Calculated properties

With PBEsol on r²SCAN+rVV10 geometries, we obtain for a ferroelectric Pca2_1 Hf₀.₅Zr₀.₅O₂(001) film sandwiched between W(110) electrodes under short-circuit conditions (film: ordered alloy of 8 cation planes, electrodes: bcc W strained to the film, interfaces: abrupt, single domain, P reference: cubic fluorite, added O at top interface: 1/2 per outermost cation, P direction: away from top interface) (remark: not checked against measurements) a shift of the top interface's electron barrier from the stoichiometric interface's of 0.05 eV.